{"compound": "Ta4W5", "space_group": "P-3m1", "system": "(10-10) surface, 11.7 Å film", "method": "r²SCAN", "surface energy [J/m²]": 3.52}
{"compound": "YCuO3", "space_group": "Pbcm", "method": "MACE-MPA-0 (machine-learned potential)", "bulk modulus [GPa]": 135}
{"compound": "La5Mg4Ca", "space_group": "No. 123", "system": "(110) surface plane, d_slab = 5.6 Å", "method": "HISS", "theoretical band gap [eV]": 0.00}
{"compound": "BiIn4Ag", "space_group": "No. 6", "system": "lead incorporated on the indium sublattice (PbIn) (site 3 of 4), doped with 6.25% lead", "method": "HSE06", "density of states within about 0.4 eV of the Fermi level [states/eV per atom]": 0.363}
{"compound": "V6WGe", "space_group": "Pm-3", "system": "Mn substituting for W, 1 in 4", "method": "HSE06", "density of states within about 0.4 eV of the Fermi level [states/eV per atom]": 0.586}
{"compound": "NbTiHfN3", "space_group": "No. 156", "system": "(11-20) surface plane, d_slab = 9.3 Å", "method": "HSE06", "remark": "doubtful: it includes the strain energy of another functional's geometry", "surface energy [J/m²]": 2.46}
{"compound": "Lu2Si2O7", "space_group": "P21/c", "system": "(010) surface, 15.9 Å film", "method": "PBEsol", "surface energy [J/m²]": 1.12}
{"compound": "Sn2ZnPdSr", "system": "(100)-oriented film, slab thickness of about 9 Å, indexed in the ordered cell, Pd atoms nearest the surface replaced with Au", "method": "r²SCAN", "density of states within about 0.2 eV of the Fermi level [states/eV per atom]": 0.440}
{"compound": "Ga7Zr3", "space_group": "No. 12", "system": "(100) surface plane, d_slab = 15.0 Å", "method": "PET-OMat-S (machine-learned potential)", "surface energy [J/m²]": 1.24}
{"compound": "CaNiGa4", "space_group": "Pmma", "method": "HSE06", "density of states within about 0.4 eV of the Fermi level [states/eV per atom]": 0.250}
{"compound": "Mo6VNb", "space_group": "No. 123", "method": "r²SCAN", "density of states within about 0.4 eV of the Fermi level [states/eV per atom]": 0.516}
{"compound": "LaRuGe3", "space_group": "I4mm", "system": "neutral Ge vacancy (6-fold site), 25-atom cell", "method": "r²SCAN", "density of states within about 0.4 eV of the Fermi level [states/eV per atom]": 0.454}
{"compound": "FeNb8", "space_group": "No. 69", "system": "(010) surface plane, d_slab = 19.4 Å", "method": "HISS", "work function [eV]": 3.89}
{"compound": "Ga3Co2V", "space_group": "No. 123", "method": "PBEsol", "bulk modulus [GPa]": 185}
{"compound": "Au3Mg5", "space_group": "No. 193", "system": "cadmium incorporated on the magnesium sublattice (CdMg) (8-fold site), sublattice concentration 1/20", "method": "HSE06", "remark": "doubtful", "density of states within about 0.4 eV of the Fermi level [states/eV per atom]": 0.287}
{"compound": "Al8Hf3Sc", "space_group": "No. 156", "system": "neutral nitrogen at an interstitial site (N_i), 36-atom simulation cell, with respect to the elemental phases", "method": "r²SCAN", "remark": "doubtful", "formation energy [eV]": -0.88}